Simulation summary

r²SCAN+rVV10 predicts that GdBrCl2 (No. 12) has a magnetic moment of 0.0 μB/atom.

hybrid DFT (HSE06) predicts that VNbO4 (No. 35) has a theoretical least direct gap of 2.66 eV.

DFT (r2SCAN) gives Sn2NiLa6 (No. 225) an electrons per atom (filled shells, Sn 5s) of 1.4, a band centre from the Fermi level (filled shells, Sn 5s) of -7.03 eV, an electrons per atom (filled shells, Sn 5p) of 3.0 and a band centre from the Fermi level (filled shells, Sn 5p) of -1.77 eV.

r²SCAN+rVV10 predicts that C7H15B10N (No. 2) has a field gradient Vzz (N) of -9.72 ×10²¹ V/m², a field gradient's asymmetry (N) of 0.32, a quadrupole coupling size (N) of 4.80 MHz and a highest NQR line (N) of 3.98 MHz.

DFT (r2SCAN) predicts that GaRhSc (No. 62) has a field gradient Vzz (Ga) of 6.74 ×10²¹ V/m², a field gradient's asymmetry (Ga) of 0.28, a quadrupole coupling size (Ga) of 27.8 MHz and a highest NQR line (Ga) of 14.1 MHz.

r²SCAN+rVV10 predicts that C16H12Cl3FeN2O2 (No. 2) has an energy above hull of 280 meV/atom, a cohesive energy of 5.07 eV/atom and a density of 1.80 g/cm³.

DFT (r2SCAN) predicts that ZnRu2Zr (No. 123) has a resistivity times mean free path along worst axis of 9.10 ×10⁻¹⁶ Ω m² and a spin polarisation of current of 9 %.

DFT (r2SCAN) gives Li2IrCuH6 (P-3m1) a mean Bader basin volume (Li) of 3.9 Å³, a mean Bader basin volume (Ir) of 20.4 Å³, a mean Bader basin volume (Cu) of 18.9 Å³ and a mean Bader basin volume (H) of 8.3 Å³.

r²SCAN+rVV10 gives Pb2LiCsBr6 (No. 146) a mean Bader basin volume (Cs) of 40.4 Å³, a mean Bader basin volume (Li) of 4.3 Å³, a mean Bader basin volume (Pb) of 25.8 Å³ and a mean Bader basin volume (Br) of 42.0 Å³.

DFT (r2SCAN) gives NaIrF5 (C2/c) a nearest neighbours (Ir–F) of 1.91 Å and a nearest neighbours (Na–F) of 2.23 Å.

DFT (r2SCAN) gives Ce5Cm3N8 (No. 166) a states at the Fermi level of 0.74 per eV per atom.

r²SCAN+U+rVV10 predicts that CrRbCl3 (No. 15) has a mean field temperature of 168 K and a Curie Weiss temperature of -172 K.